Calculated properties

[DFT (PBEsol)] Ta2GaAg5 [P-4m2]: electronic DOS in a window of about ±0.4 eV centered on the Fermi energy = 0.547 states/eV per atom
[DFT (PBE)] ZrSeTe, Bi substituting for Te in a sheet, under -2% of biaxial strain in its plane, 14.3% Bi: electronic DOS in a window of about ±0.4 eV centered on the Fermi energy = 0.384 states/eV per atom
[DFT (r2SCAN)] Ta3Nb2C5 [R-3m, no. 166], neutral V_Ta (site 2 of 2), 40-atom host supercell: electronic DOS in a window of about ±0.4 eV centered on the Fermi energy = 0.298 states/eV per atom
[DFT (r2SCAN)] SnCuO2 [P4mm, no. 99] (remark: doubtful): electronic DOS in a window of about ±0.4 eV centered on the Fermi energy = 0.371 states/eV per atom
[optB86b-vdW] Si2GeSn [P3m1, no. 156]: electronic DOS in a window of about ±0.4 eV centered on the Fermi energy = 0.087 states/eV per atom
[DFT (LDA)] FeCo2Ni [P4/mmm, no. 123], Al_Fe, 25% Al-doped: electronic DOS in a window of about ±0.4 eV centered on the Fermi energy = 1.186 states/eV per atom, spin polarization ratio near the Fermi energy = -26.58 %, net μ_spin per cell = 19.82 μB, maximum local spin moment = 2.381 μB
[r²SCAN+D3(BJ)] Sc4CN3 [Pm-3m, no. 221]: electronic DOS in a window of about ±0.4 eV centered on the Fermi energy = 0.232 states/eV per atom, arithmetic mean of the Voigt and Reuss shear moduli = 146.3 GPa, Young's modulus (Voigt–Reuss–Hill average) = 354.0 GPa, highest phonon frequency at q = 0 for the cell used in the calculation = 552.6 1/cm, mixing energy relative to ScN and ScC in the Fm-3m structure = 27.09 meV/atom, Poisson's ratio from the Hill-averaged bulk and shear moduli = 0.209
[PBEsol+D3(BJ)-ATM] Ru3Rh [Pm-3m, no. 221]: electronic DOS in a window of about ±0.4 eV centered on the Fermi energy = 0.989 states/eV per atom, arithmetic mean of the Voigt and Reuss shear moduli = 232.6 GPa, Young's modulus (Voigt–Reuss–Hill average) = 571.3 GPa, highest phonon frequency at q = 0 for the cell used in the calculation = 191.1 1/cm, Poisson's ratio from the Hill-averaged bulk and shear moduli = 0.228, polycrystalline longitudinal sound velocity = 7.181 km s⁻¹